At the PBE+D3(BJ) level, Zn substituting for Au in AuSb2 (Pa-3) (12.5% Zn) shows a density of states within about 0.4 eV of the Fermi energy of 0.406 states/eV per atom.